When a Ga atom (neighbours O at 1.82, 1.83, 1.84 and 2.05 Å; nearest metal Ga at 3.01 Å; 2.62 Å from the defect) at an O vacancy (charge +2; the missing O was bonded to 2 Ga and 1 Zn; nearest metals Zn at 1.8 Å, Ga at 2.1 Å, Ga at 2.6 Å, Zn at 3.0 Å and Ga at 3.3 Å) in amorphous Ga-Zn oxide (Ga:Zn = 2:1) is calculated with r²SCAN ΔSCF (remark: not checked against measurements; a learned potential made the glass; without the cell's charged background, about 0.2 eV higher per unit of positive charge), the core-level Ga 2p binding-energy shift (relative to its element's mean in the defect-free film) is 0.39 eV.

We ran r²SCAN ΔSCF on a Ga atom (with a share of the trapped electrons; neighbours O at 1.87, 1.95 and 1.96 Å; nearest metal In at 3.06 Å; 1.57 Å from the defect) at an O vacancy (charge 0; the missing O was bonded to 3 In and 1 Ga; nearest metals Ga at 1.6 Å, In at 2.1 Å, In at 2.3 Å, In at 2.6 Å and In at 3.2 Å) in amorphous InGaO_x (In/Ga = 1/1) (remark: not checked against measurements; a learned potential made the glass) and found that its core-level Ga 2p binding-energy shift (relative to its element's mean in the defect-free film) is -0.80 eV.

We ran r²SCAN ΔSCF on a Ga atom (neighbours O at 1.86, 1.96, 1.97 and 2.31 Å; H at 1.55 Å; nearest metal Zn at 2.84 Å; 1.55 Å from the defect) at an O vacancy holding two H (charge 0; as two H on metals; the missing O was bonded to 1 In and 2 Ga; nearest metals Ga at 2.0 Å, Ga at 2.2 Å, In at 2.7 Å, In at 3.4 Å and In at 3.6 Å) in amorphous 3:1:1 indium-gallium-zinc oxide (remark: not checked against measurements; a learned potential made the glass) and found that its core-level Ga 2p binding-energy shift (relative to its element's mean in the defect-free film) is -0.09 eV.

When a Ga atom (bonded to 1 O at 1.81 Å and 3 N at 1.85 to 2.00 Å; 1.8 Å from the defect's centre; 0.8 Å into the GaN from the interface) at an N dangling bond (backed by three Ga) (charge -1; 0.8 Å into the GaN from the interface) in a stack of GaN(1-100)–SiO2 interface structure is calculated with PBEsol ΔSCF on HSE06 geometries (remark: atoms' shifts narrowly missed their lab check; one small model of the interface), the core-level Ga 2p binding-energy shift (relative to the mean line inside the GaN without the defect) is -1.00 eV, the initial-state part of the Ga 2p shift (relative to the mean line inside the GaN without the defect) is -1.31 eV and the final-state (screening) part of the Ga 2p shift (relative to the mean line inside the GaN without the defect) is 0.31 eV.

We ran HSE06 ΔSCF on r²SCAN geometries on a Ga atom (neighbours O at 1.87, 1.89, 1.92, 1.94 and 2.02 Å; nearest metal Ga at 3.05 Å; 2.59 Å from the defect) at interstitial H (charge +1; as a hydroxyl; nearest metals Ga at 2.4 Å, Ga at 2.6 Å, Ga at 2.6 Å, In at 2.6 Å and In at 2.9 Å) in amorphous 3:2:1 indium-gallium-zinc oxide (remark: not checked against measurements; a learned potential made the glass; without the cell's charged background, about 0.2 eV higher per unit of positive charge) and found that its core-level Ga 2p binding-energy shift (relative to its element's mean in the defect-free film) is 0.34 eV.

We ran HSE06 ΔSCF on r²SCAN geometries on a Ga atom (neighbours O at 1.85, 1.96, 1.97 and 2.19 Å; H at 1.60 Å; nearest metal Ga at 3.04 Å; 1.6 Å from the defect) at interstitial H (charge -1; as H on metal; nearest metals Ga at 1.6 Å, Zn at 2.1 Å, In at 2.8 Å, Zn at 3.0 Å and Zn at 3.2 Å) in amorphous In-Ga-Zn oxide (In:Ga:Zn = 1:2:1) (remark: not checked against measurements; a learned potential made the glass; usually not the lowest form at this charge; without the cell's charged background, about 0.2 eV higher per unit of positive charge) and found that its core-level Ga 2p binding-energy shift (relative to its element's mean in the defect-free film) is -0.32 eV.

When Cd on the Ga site adjacent to the Ga self-interstitial (Cd_Ga–Ga_i) in wurtzite gallium mononitride [P6_3mc, hexagonal] (charge +2, atom: Ga with 4 N at 1.85 to 2.06 Å, 1 Cd at 2.40 Å and 3 Ga at 2.55 to 2.66 Å, part of the defect) is calculated with PBEsol ΔSCF on r²SCAN geometries (remark: such values missed their lab check, which had only other elements), the core-level Ga 2p binding-energy shift (relative to the perfect crystal) is 1.69 eV.

We ran HSE06 ΔSCF on r²SCAN geometries on a Ga atom (with a share of the trapped electrons; neighbours O at 1.90, 1.91, 1.94 and 2.24 Å; nearest metal Ga at 2.76 Å; 1.72 Å from the defect) at an O vacancy with one H 2.4 Å away (charge -1; as H on metal; the missing O was bonded to 3 Ga; the metals nearest to the vacant site are Ga at 1.5 Å, Ga at 1.7 Å, Ga at 2.1 Å, Ga at 3.1 Å and Zn at 3.4 Å) in amorphous GaZnO_x (Ga/Zn = 5/1) (remark: not checked against measurements; a learned potential made the glass; metals trap two of the electrons; without the cell's charged background, about 0.2 eV higher per unit of positive charge) and found that its core-level Ga 2p binding-energy shift (relative to its element's mean in the defect-free film) is -0.44 eV.

When a Ga atom (neighbours O at 1.82, 1.85, 1.87 and 1.90 Å; nearest metal Zn at 2.98 Å) in amorphous 1:4:1 indium-gallium-zinc oxide (defect-free, quenched sample 5) is calculated with HSE06 ΔSCF on r²SCAN geometries (remark: not checked against measurements; a learned potential made the glass), the core-level Ga 2p binding-energy shift (relative to its element's mean in the defect-free film) is -0.05 eV.

We ran HSE06 ΔSCF on r²SCAN geometries on a Ga atom (neighbours O at 1.88, 1.91, 1.98 and 2.06 Å; H at 1.70 Å; nearest metal Ga at 3.25 Å; 1.7 Å from the defect) at interstitial H (charge -1; as H on metal; nearest metals Ga at 1.7 Å, In at 2.2 Å, Ga at 2.8 Å, Zn at 2.9 Å and In at 3.0 Å) in amorphous In-Ga-Zn oxide (In:Ga:Zn = 2:3:1) (remark: not checked against measurements; a learned potential made the glass; usually not the lowest form at this charge; includes a lasting rearrangement of the glass; without the cell's charged background, about 0.2 eV higher per unit of positive charge) and found that its core-level Ga 2p binding-energy shift (relative to its element's mean in the defect-free film) is -0.17 eV.

We ran LAK ΔSCF on r²SCAN geometries on a Ga atom (with a share of the trapped electrons; neighbours O at 1.84, 1.87 and 1.88 Å; nearest metal In at 2.64 Å; 1.71 Å from the defect) at an O vacancy with one H 2.3 Å away (charge -1; as H on metal; the missing O was bonded to 1 In and 2 Ga; the metals nearest to the vacant site are Ga at 1.7 Å, In at 1.7 Å, Ga at 2.2 Å, Zn at 3.2 Å and In at 3.2 Å) in amorphous 2:1:1 indium-gallium-zinc oxide (remark: not checked against measurements; a learned potential made the glass; it may ionize in a larger cell; metals trap two of the electrons, and in HSE06 such forms are almost never as stable as charge +1; without the cell's charged background, about 0.2 eV higher per unit of positive charge) and found that its core-level Ga 2p binding-energy shift (relative to its element's mean in the defect-free film) is -0.44 eV.

We ran PBEsol ΔSCF on HSE06 geometries on a Ga atom (bonded to 1 H at 1.86 Å and 4 N at 1.97 to 2.02 Å; bonded to the added H; 5.8 Å into the Al0.25Ga0.75N from the interface at the metal face (0001) of Al0.25Ga0.75N) at interstitial H (charge -1; 5.1 Å into the Al0.25Ga0.75N from the interface at the metal face (0001) of Al0.25Ga0.75N) in a stack of Si3N4/Al0.25Ga0.75N (polar faces) (remark: atoms' shifts narrowly missed their lab check; one small model of the interface) and found that its core-level Ga 2p binding-energy shift (relative to the same atom without the defect) is -0.69 eV, its initial-state part of the Ga 2p shift (relative to the same atom without the defect) is -0.68 eV and its final-state (screening) part of the Ga 2p shift (relative to the same atom without the defect) is -0.01 eV.

When a Ga atom (neighbours O at 1.80, 1.81, 1.85 and 1.91 Å; nearest metal Ga at 2.85 Å; 2.44 Å from the defect) at interstitial H (charge +1; as a hydroxyl; nearest metals Ga at 2.4 Å, Ga at 2.5 Å, Ga at 2.5 Å, Zn at 2.6 Å and In at 3.1 Å) in amorphous In-Ga-Zn oxide (In:Ga:Zn = 1:3:2) is calculated with LAK ΔSCF on r²SCAN geometries (remark: not checked against measurements; a learned potential made the glass; without the cell's charged background, about 0.2 eV higher per unit of positive charge), the core-level Ga 2p binding-energy shift (relative to its element's mean in the defect-free film) is 0.34 eV.

When a Ga atom (neighbours O at 1.80, 1.91, 1.98, 2.03 and 2.09 Å; nearest metal Ga at 2.99 Å; 2.48 Å from the defect) at interstitial H (charge +1; as a hydroxyl; nearest metals Zn at 2.5 Å, Ga at 2.5 Å, Zn at 2.5 Å, Zn at 2.6 Å and Ga at 2.8 Å) in amorphous GaZnO_x (Ga/Zn = 1/1) is calculated with r²SCAN ΔSCF (remark: not checked against measurements; a learned potential made the glass; includes a lasting rearrangement of the glass; without the cell's charged background, about 0.2 eV higher per unit of positive charge), the core-level Ga 2p binding-energy shift (relative to its element's mean in the defect-free film) is 0.36 eV.

When a Ga atom (neighbours O at 1.81, 1.87 and 1.87 Å; H at 1.56 Å; nearest metal Ga at 3.04 Å; 1.56 Å from the defect) at an O vacancy holding one H (charge -1; as H on metal; the missing O was bonded to 2 In and 2 Ga; nearest metals Ga at 1.8 Å, In at 2.3 Å, In at 2.6 Å, Ga at 3.4 Å and Ga at 3.5 Å) in amorphous InGaO_x (In/Ga = 3/1) is calculated with HSE06 ΔSCF on r²SCAN geometries (remark: not checked against measurements; a learned potential made the glass; the structure isn't a minimum in HSE06; it may ionize in a larger cell; metals trap two of the electrons, and in HSE06 such forms are almost never as stable as charge +1; includes a lasting rearrangement of the glass; without the cell's charged background, about 0.2 eV higher per unit of positive charge), the core-level Ga 2p binding-energy shift (relative to its element's mean in the defect-free film) is -0.18 eV.

We ran HSE06 ΔSCF on a Ga atom (bonded to 1 H at 1.64 Å and 3 N at 1.94 to 1.97 Å; bonded to the added H; 0.9 Å into the GaN from the interface at the Ga face (0001) of GaN) at an O vacancy with added 2 H (charge 0; 0.7 Å into the amorphous Al2O3 from the interface at the Ga face (0001) of GaN) in a stack of GaN(0001)–Al2O3 interface structure (remark: atoms' shifts narrowly missed their lab check; one small model of the interface; the glass has partly ordered) and found that its core-level Ga 2p binding-energy shift (relative to the same atom without the defect) is 0.03 eV.

When a Ga atom (with a share of the trapped electrons; neighbours O at 1.84, 1.84 and 1.99 Å; nearest metal In at 2.54 Å; 4.52 Å from the defect) at interstitial H (charge -1; as a hydroxyl; nearest metals Ga at 2.5 Å, In at 2.7 Å, Ga at 3.1 Å, In at 3.2 Å and Ga at 3.2 Å) in amorphous InGaO_x (In/Ga = 1/2) is calculated with LAK ΔSCF on r²SCAN geometries (remark: not checked against measurements; a learned potential made the glass; the structure isn't a minimum in HSE06; metals trap two of the electrons, and in HSE06 such forms are almost never as stable as charge +1; includes a lasting rearrangement of the glass; without the cell's charged background, about 0.2 eV higher per unit of positive charge), the core-level Ga 2p binding-energy shift (relative to its element's mean in the defect-free film) is -0.53 eV.

When a Ga atom (with a share of the trapped electrons; neighbours O at 1.90, 1.98 and 1.98 Å; nearest metal Zn at 2.42 Å; 1.75 Å from the defect) at an O vacancy with one H 2.2 Å away (charge -1; as H on metal; the missing O was bonded to 1 In, 1 Ga and 2 Zn; the metals nearest to the vacant site are Ga at 1.7 Å, Zn at 1.8 Å, Zn at 2.3 Å, In at 2.4 Å and Zn at 2.9 Å) in amorphous InGaZnO4 (cooled at 3 K/ps) is calculated with LAK ΔSCF on r²SCAN geometries (remark: not checked against measurements; a learned potential made the glass; metals trap two of the electrons, and in HSE06 such forms are almost never as stable as charge +1; without the cell's charged background, about 0.2 eV higher per unit of positive charge), the core-level Ga 2p binding-energy shift (relative to its element's mean in the defect-free film) is -0.33 eV.

We ran LAK ΔSCF on r²SCAN geometries on a Ga atom (neighbours O at 1.85, 1.86, 1.89 and 1.92 Å; nearest metal Ga at 2.80 Å; 3.62 Å from the defect) at interstitial H (charge +1; as a hydroxyl; nearest metals Ga at 2.3 Å, Ga at 2.3 Å, Ga at 2.5 Å, Ga at 2.5 Å and Ga at 3.1 Å) in amorphous-phase Ga2O3 (remark: not checked against measurements; a learned potential made the glass; without the cell's charged background, about 0.2 eV higher per unit of positive charge) and found that its core-level Ga 2p binding-energy shift (relative to its element's mean in the defect-free film) is 0.16 eV.

When a Ga atom (neighbours O at 1.90, 1.91, 1.93, 1.94 and 2.04 Å; nearest metal Zn at 3.06 Å) in amorphous 2:1:2 indium-gallium-zinc oxide (defect-free, quenched sample 7) is calculated with HSE06 ΔSCF on r²SCAN geometries (remark: not checked against measurements; a learned potential made the glass), the core-level Ga 2p binding-energy shift (relative to its element's mean in the defect-free film) is -0.41 eV.

We ran r²SCAN ΔSCF on a Ga atom (neighbours O at 1.81, 1.83, 1.83 and 1.88 Å; nearest metal Ga at 2.99 Å; 2.67 Å from the defect) at interstitial H (charge +1; as a hydroxyl; nearest metals Ga at 2.4 Å, Ga at 2.5 Å, Ga at 2.7 Å, Ga at 2.7 Å and In at 3.5 Å) in amorphous InGaO_x (In/Ga = 1/5) (remark: not checked against measurements; a learned potential made the glass; includes a lasting rearrangement of the glass; without the cell's charged background, about 0.2 eV higher per unit of positive charge) and found that its core-level Ga 2p binding-energy shift (relative to its element's mean in the defect-free film) is -0.12 eV.